First-principles data

extra oxygen atom in an interstitial position near the boundary between Al2O3 (amorphous) and In2O3(001) (bixbyite), 0.0 Å into the amorphous Al2O3 from interface 2, bonded to 1 Al + 1 In + 1 O at charge +2, bonded to 4 In at charge -2
functional: r²SCAN
remark: one site in one model; the defect moves or rebonds away from this site; its depth differs with its charge; the same calculation in HSE06 missed its lab check
effective Hubbard correlation energy U of the defect at charge 0: 1.38 eV
effective Hubbard correlation energy U of the defect at charge -1: -0.43 eV

hydroxylated bixbyite Y2O3(111) with 3.1×10¹⁴ cm⁻² bridging OH groups, reaction O-H* + Y(EtCp)3 → O-Y(EtCp)2* + EtCpH (first ligand exchange), 1.94 nm² slab cell
functional: r2SCAN+rVV10
Bader partial charge of the reacting oxygen atom at the transition state: -1.39 e
Bader partial charge of the reacting hydrogen atom at the transition state: 0.37 e
Bader partial charge of the reacting yttrium atom at the transition state: 2.01 e

uncovered (110) face of molybdenum, Cl atom (bonded to W, and to Mo of the surface; one of 2 alike) of intact adsorbed WCl5, adsorbed at a surface density of 0.89 × 10¹⁴ per cm²
functional: r2SCAN+rVV10
remark: at best metastable, as a reacted form is lower
interatomic distance between bonded Cl and W atoms: 2.46 angstrom
bond length between adsorbate Cl and surface Mo: 2.43 angstrom
height h above the top non-H atom of the adsorbate-free slab: 2.5 angstrom

Si0.5Ge0.5(100)-2×1 with 1 ML of Cl (one on every dimer atom), intact adsorbed Hf(NMe2)4, adsorbed at a surface density of 0.82 × 10¹⁴ per cm²
functional: r2SCAN on r2SCAN+rVV10 geometries
remark: one random arrangement of the alloy; at best metastable, as a reacted form is lower
adsorbate-induced VL shift vs. the surface before adsorption: -1.18 eV

CH3C(CH2)OH adsorbed on W(110)
functional: RPBE//rev-vdW-DF2
remark: the same calculation in rev-vdW-DF2 missed its lab check
E_ads (negative if bound): -0.86 eV
formation energy referenced to gas-phase CH4, H2O and H2: 2.86 eV

AlOs (space group Pm-3m, #221), He interstitial defect, energetically preferred site, He with 2 Os and 4 Al neighbors
functional: r²SCAN
remark: rough, from a coarse k-mesh
Ω_rel: 10.4 Å³

the reaction Pt(CH3)2(cod)* → Pt(CH3)2* + cod* on Pt(111), cod: 1,5-cyclooctadiene
functional: rev-vdW-DF2
remark: this method missed its lab check; it probably has a faster way to split; no saddle, and the path may rise further
peak energy of the proposed reaction pathway with respect to the adsorbed reactant: 0.33 eV
highest energy on the proposed pathway, relative to the vapour-phase reactant: -1.78 eV

MgCp2 adsorbed on fluorinated rutile SnO2(110), with 4.7 terminal F and 4.7 bridging F per nm², coverage 0.78 × 10¹⁴ cm⁻², molecular state
functional: rev-vdW-DF2//r2SCAN+rVV10
remark: not checked against measurements; partly dissociated, with a bond stretched by over 18%; the gap nearly closes, so it's sensitive to the cell and method; depends on the slab's thickness; at best metastable, as a reacted form is lower in r2SCAN+rVV10
adsorption energy E_ads (negative = exothermic): -2.36 eV

lone Zn ad-atom directly on NiAl(110), with no layer in between
functional: r2SCAN+rVV10
adatom–Ni bond length (shortest) at the most stable site: 2.34 angstrom
height above the topmost atom of the clean surface at the most stable adsorption site: 1.66 angstrom
Bader charge in the ground-state adsorption site: 0.00 e
magnitude of the adatom's Hirshfeld magnetic moment (spin only) at the lowest-energy site: 0.00 μB

(-111)-oriented monoclinic HfO2 with a hydroxylated surface holding 2.3 terminal OH, 2.3 bridged OH and 2.3 H2O per square nanometre, Sn atom (in C8H25N4Sn; bonded to 4 N, and to 2 O of the surface) of reacted Sn(NMe2)4 (turned into C8H25N4Sn (with H from the slab, on Hf and O)), adsorbed at a surface density of 0.76 × 10¹⁴ per cm²
functional: PBEsol ΔSCF on r2SCAN+rVV10 geometries
remark: its lab check passed, but had no case like this; its calibration, in a metal, may not carry over; other products may be lower
BE(Sn 3d5/2) relative to E_vac of the surface prior to adsorption (single-line experimental calibration): 491.00 eV

cubic diamond (C), substitutional Co, charge 0, spin 1/2, about C2v symmetry, nucleus: Co with 4 C at 1.73 to 1.75 Å, part of the defect and with the most spin
functional: PBEsol on HSE06 geometries
remark: transition-metal guests' couplings missed their lab check; the orbital term is left out, and may be large
isotropic HFC a_iso for cobalt-59: -16.6 MHz
anisotropic ⁵⁹Co hyperfine parameter b (A∥ = a + 2b): -121 MHz

Na at the Σ5 (310)[001] symmetric tilt grain boundary in fcc Cu, most stable site, one solute atom per 0.81 nm²
functional: r²SCAN
d_min(Na-Cu) at the Na solute: 2.72 angstrom
Bader partial charge of the Na impurity atom: 0.77 e
Voronoi atomic volume of segregated Na: 15.4 Å³